Computed values

crystal	space group	system	theory	remark	result
bare amorphous Al2O3	-	F atom (bonded to Al of the surface) of reacted CF2 (split into CF (on Al and O) and F (on Al)), coverage 0.90 per nm²	r²SCAN ΔSCF on r²SCAN+rVV10 geometries	not checked against measurements; one small patch, and a learned potential made the glass; other products may be lower	F 1s binding energy shift relative to F bonded to C in gas-phase CF2 -5.24 eV; initial-state contribution to the fluorine 1s chemical shift from fluorine bonded to carbon in CF2 vapour -4.08 eV; final-state term of ΔBE(F 1s) vs. gas-phase CF2 (reference F bonded to C) -1.16 eV
hydroxylated monoclinic HfO2(001) surface (7.6 bridging OH/nm²)	-	F atom (bonded to C; F-C 1.34 Å; one of 3 alike) of intact adsorbed hexafluoroacetylacetone (enol), coverage 0.95 × 10¹⁴ cm⁻²	PBEsol ΔSCF on r²SCAN+rVV10 geometries	not checked against measurements; at best metastable, as a reacted form is lower	ΔEB(F 1s) vs. F bonded to C in gas-phase Hhfac, mean of 3 alike atoms -1.42 eV
clean W(110)	-	F atom (in F4W; bonded to W, and to W of the surface; F-W 1.99 Å, F-surface W 2.12 Å) of the adsorbed product of the step WF5* → WF4* + F* (earlier: WF6 dissociates at its bond to F), coverage 0.88 × 10¹⁴ cm⁻²	r²SCAN ΔSCF on r²SCAN+rVV10 geometries	not checked against measurements; the product may have lower forms	F 1s binding energy shift relative to F bonded to W in gas-phase WF6 (work function of the adsorbate-free surface added) -3.29 eV; F 1s BE shift, initial-state part (adsorbate-free surface WF added, reference: F bonded to W in gas-phase WF6) -0.28 eV; electronic relaxation part of the work-function-corrected fluorine 1s XPS shift vs. F attached to W in WF6 vapour (Φ of the adsorbate-free surface added) -3.01 eV
bare β-Si3N4 (0001) surface	-	F atom (bonded to C; F-C 1.30 Å; one of 2 alike) of intact adsorbed hexafluorobutadiene, coverage 0.67 × 10¹⁴ cm⁻²	PBEsol ΔSCF on r²SCAN+rVV10 geometries	not checked against measurements; the surface is metastable, as it has a lower form; at best metastable, as a reacted form is lower; less sure, as electrons probably drifted into a level that the hole pulls down	core-level F 1s binding-energy shift relative to F bonded to C in gaseous C4F6, F-C 1.31 Å 0.16 eV
TiN(100) (clean surface)	-	F atom (bonded to C, and to Ti of the surface; one of 2 alike) of intact adsorbed CF2, coverage 0.86 × 10¹⁴ cm⁻²	PBEsol ΔSCF on r²SCAN+rVV10 geometries	not checked against measurements	F 1s binding energy shift relative to F bonded to C in gas-phase CF2 (work function of the adsorbate-free surface added) -6.28 eV
Si0.5Ge0.5(100) with Si–OH and Ge–H on every dimer, alternating sides along the dimer row	-	F atom (bonded to Si of the surface; F-surface Si 1.61 Å; one of 2 alike) of reacted ClF3 (split into Cl (on Si) and 3 × F (on Si)), coverage 0.82 × 10¹⁴ cm⁻²	HSE06 ΔSCF on r²SCAN+rVV10 geometries	not checked against measurements; one random arrangement of the alloy; other products may be lower	F 1s chemical shift referenced to gas-phase ClF3, mean of 3 F bonded to Cl -3.73 eV
Si(100)-(2×1), with one OH and one H on each dimer, and every OH on the same side of the row	-	F atom (in C4F5; bonded to C; F-C 1.32 Å; one of 4 alike) of reacted hexafluorobutadiene (split into C4F5 (on Si) and F (on Si)), coverage 0.85 per nm²	r²SCAN ΔSCF on r²SCAN+rVV10 geometries	not checked against measurements; the surface is metastable, as it has a lower form; other products may be lower	core-level F 1s binding-energy shift relative to F bonded to C in gaseous C4F6, F-C 1.31 Å -1.81 eV; initial-state part of the F 1s shift (relative to F bonded to C in gaseous C4F6, F-C 1.31 Å) -0.51 eV; final-state (screening) part of the F 1s shift (relative to F bonded to C in gaseous C4F6, F-C 1.31 Å) -1.30 eV
hafnium orthosilicate	I41/amd	F–Si defect pair (F(O)–Si(Hf)), charge +1, atom: F with 1 Si at 1.65 Å and 1 Hf at 2.44 Å, part of the defect	HSE06 ΔSCF on r²SCAN geometries	such values missed their lab check, which had only other elements	F 1s XPS chemical shift vs. F on the O site (q = +1) -0.91 eV
bare C54-TiSi2(001)	-	F atom (bonded to C, and to Ti of the surface) of intact adsorbed hexafluoroacetylacetone (enol), coverage 0.64 per nm²	RPBE ΔSCF on r²SCAN+rVV10 geometries	not checked against measurements; the thin slab distorts; the surface is metastable, as it has a lower form	core-level F 1s binding-energy shift (relative to F bonded to C in gaseous Hhfac, a mean over 3 such atoms, after adding the adsorbate-free surface's work function) -2.51 eV
CaF2	Fm-3m	La on Ca's site next to interstitial F, charge 0, atom: F with 1 La at 2.42 Å, 8 F at 2.46 to 2.57 Å and 5 Ca at 2.67 to 2.80 Å, part of the defect	r²SCAN ΔSCF	such values missed their lab check, which had only other elements	F 1s core-level shift relative to the perfect crystal -1.32 eV; initial-state F 1s binding-energy shift with respect to the pristine crystal -1.04 eV; final-state term of the F 1s CLS (referenced to the defect-free bulk) -0.28 eV
am-SiO2 with a surface OH concentration of 4.1 per nm²	-	F atom (bonded to Si of the surface) of adsorbed atomic F, coverage 0.69 × 10¹⁴ cm⁻²	PBEsol ΔSCF on r²SCAN+rVV10 geometries	not checked against measurements; one small patch, and a learned potential made the glass; the surface is metastable, as it has a lower form; a bond of the surface opens	F 1s binding energy shift relative to F bonded to H in gas-phase HF -1.40 eV
hydroxylated monoclinic ZrO2(-111) surface (4.5 bridging OH/nm²)	-	F atom (bonded to Zr of the surface) of intact adsorbed ClF3, coverage 0.75 × 10¹⁴ cm⁻²	HSE06 ΔSCF on r²SCAN+rVV10 geometries	not checked against measurements; at best metastable, as a reacted form is lower	F 1s core-level shift relative to F bonded to Cl in gas-phase ClF3 (heavy-atom neighbor at 1.71 Å) -3.55 eV
clean Ru(0001)	-	F atom (bonded to Ta, and to Ru of the surface; one of 3 alike) of intact adsorbed TaF5, coverage 0.99 × 10¹⁴ cm⁻²	r²SCAN ΔSCF on r²SCAN+rVV10 geometries	not checked against measurements	ΔEB(F 1s) + Φ(adsorbate-free surface), relative to the average over 5 F bonded to Ta in gaseous TaF5 -3.62 eV; initial-state part of the F 1s shift (relative to F bonded to Ta in gaseous TaF5, a mean over 5 such atoms, after adding the adsorbate-free surface's work function) -0.56 eV; final-state (screening) part of the F 1s shift (relative to F bonded to Ta in gaseous TaF5, a mean over 5 such atoms, after adding the adsorbate-free surface's work function) -3.06 eV
bare (111) slab of bixbyite-phase In2O3	-	F atom (bonded to Mo; one of 4 alike) of intact adsorbed MoF6, coverage 0.56 × 10¹⁴ cm⁻²	r²SCAN ΔSCF on r²SCAN+rVV10 geometries	not checked against measurements; partly dissociated, with a bond stretched by over 18%; at best metastable, as a reacted form is lower; a bond of the surface opens	F 1s binding energy shift relative to F bonded to Mo in gas-phase MoF6 -3.64 eV; initial-state contribution to the fluorine 1s chemical shift from fluorine bonded to molybdenum in MoF6 vapour -2.29 eV; final-state term of ΔBE(F 1s) vs. gas-phase MoF6 (reference F bonded to Mo) -1.35 eV
α-quartz GeO2	P3121	F on O's site next to a vacancy of Ge, charge -1, atom: F with 1 Ge at 1.72 Å, part of the defect	PBEsol ΔSCF on r²SCAN geometries	such values missed their lab check, which had only other elements	F 1s XPS chemical shift vs. F on the O site (q = +1) -2.99 eV
HZO	Pc	F–La defect pair (F(O)–La(Hf)), polar orthorhombic phase, Hf and Zr in alternate (001) planes, charge 0, on the O site with 2 Hf at 2.04 to 2.13 Å and 1 Zr at 2.17 Å, atom: F with 1 Hf at 2.10 Å, 1 Zr at 2.26 Å, 1 La at 2.44 Å and 3 O at 2.57 to 2.71 Å, part of the defect	r²SCAN ΔSCF	such values missed their lab check, which had only other elements	F 1s XPS chemical shift vs. F on the O site (q = +1) -0.19 eV; F 1s initial-state CLS vs. F_O (q = +1) -0.22 eV; final-state relaxation contribution to the F 1s BE shift (reference: F on the O sublattice at charge +1) 0.03 eV
bare Al(111)	-	F atom (bonded to Mo, and to Al of the surface; one of 3 alike) of intact adsorbed MoF6, coverage 0.91 per nm²	RPBE ΔSCF on r²SCAN+rVV10 geometries	not checked against measurements; at best metastable, as a reacted form is lower	F 1s binding energy shift relative to F bonded to Mo in gas-phase MoF6 (work function of the adsorbate-free surface added) -3.73 eV
Ir(111), with a quarter layer of O in fcc hollows (2×2)	-	F atom (bonded to Ta; F-Ta 1.88 Å) of intact adsorbed TaF5, coverage 0.98 per nm²	PBEsol ΔSCF on r²SCAN+rVV10 geometries	not checked against measurements; a bond of the surface opens	ΔEB(F 1s) + Φ(adsorbate-free surface), relative to the average over 5 F bonded to Ta in gaseous TaF5 -3.77 eV
4H-SiC	P63mc	F on C's site next to Ti on Si's site, 4H polytype, charge +3, on the C site with 4 Si at 1.88 to 1.90 Å and the Si site with 4 C at 1.88 to 1.89 Å, atom: F with 3 Si at 1.92 to 2.36 Å and 1 Ti at 2.02 Å, part of the defect	PBEsol ΔSCF on r²SCAN geometries	such values missed their lab check, which had only other elements	F 1s XPS chemical shift vs. F on the C site (q = +1) 1.29 eV
NiAl(110) (clean surface)	-	F atom (bonded to Ta, and to Al of the surface; one of 2 alike) of intact adsorbed TaF5, coverage 1.08 × 10¹⁴ cm⁻²	r²SCAN ΔSCF on r²SCAN+rVV10 geometries	not checked against measurements	ΔEB(F 1s) + Φ(adsorbate-free surface), relative to the average over 5 F bonded to Ta in gaseous TaF5 -3.24 eV; initial-state part of the F 1s shift (relative to F bonded to Ta in gaseous TaF5, a mean over 5 such atoms, after adding the adsorbate-free surface's work function) -0.66 eV; final-state (screening) part of the F 1s shift (relative to F bonded to Ta in gaseous TaF5, a mean over 5 such atoms, after adding the adsorbate-free surface's work function) -2.58 eV
bare AlN(10-10)	-	F atom (in C5H2F5O2; bonded to C; one of 4 alike) of reacted hexafluoroacetylacetone (enol) (split into C5H2F5O2 (on Al and N) and F (on Al)), coverage 1.08 per nm²	HSE06 ΔSCF on r²SCAN+rVV10 geometries	not checked against measurements; other products may be lower	ΔEB(F 1s) vs. F bonded to C in gas-phase Hhfac, mean of 6 alike atoms -1.15 eV
bare (0001)-oriented slab of hexagonal La2O3	-	F atom (bonded to 3 La of the surface; F-surface La 2.51 to 2.62 Å; one of 2 alike) of reacted hexafluorobutadiene (split into 3 × F (on La) and C4F3 (on La and O)), coverage 0.83 × 10¹⁴ cm⁻²	r²SCAN ΔSCF on r²SCAN+rVV10 geometries	not checked against measurements; other products may be lower; a little less sure, as it converged slowly	core-level F 1s binding-energy shift (relative to F bonded to C in gaseous C4F6, a weighted mean over 6 such atoms) -6.11 eV; final-state (screening) part of the F 1s shift (relative to F bonded to C in gaseous C4F6, a weighted mean over 6 such atoms) -2.08 eV
clean Mo(110)	-	F atom (in C4F4; bonded to C; one of 2 alike) of reacted hexafluorobutadiene (split into C4F4 (on Mo) and 2 × F (on Mo)), coverage 0.89 × 10¹⁴ cm⁻²	r²SCAN ΔSCF on r²SCAN+rVV10 geometries	not checked against measurements; other products may be lower	core-level F 1s binding-energy shift (relative to F bonded to C in gaseous C4F6, a weighted mean over 6 such atoms, after adding the adsorbate-free surface's work function) -3.56 eV; initial-state part of the F 1s shift (relative to F bonded to C in gaseous C4F6, a weighted mean over 6 such atoms, after adding the adsorbate-free surface's work function) -0.97 eV; final-state (screening) part of the F 1s shift (relative to F bonded to C in gaseous C4F6, a weighted mean over 6 such atoms, after adding the adsorbate-free surface's work function) -2.59 eV
gaseous fluorodimethylaluminium (AlMe2F)	-	F atom (bonded to Al), free gas-phase molecule	CCSD(T) with a fixed core hole on r²SCAN+rVV10 geometries	its lab check passed, but lacked some of these elements	F 1s binding energy shift relative to F bonded to H in gas-phase HF -2.85 eV
adsorbate-free cubic-phase TaN(100) with structural distortion	-	F atom (bonded to Ta of the surface; F-surface Ta 1.91 Å; one of 3 alike) of reacted hexafluorobutadiene (split into C4F2 (on N and Ta) and 4 × F (on Ta)), coverage 0.65 × 10¹⁴ cm⁻²	PBEsol ΔSCF on r²SCAN+rVV10 geometries	not checked against measurements; the thin slab distorts; the surface is metastable, as it has a lower form; the slab is probably too thin, so it may be 0.4 eV off; other products may be lower	ΔEB(F 1s) + Φ(adsorbate-free surface), relative to the average over 6 F bonded to C in gaseous C4F6 -6.73 eV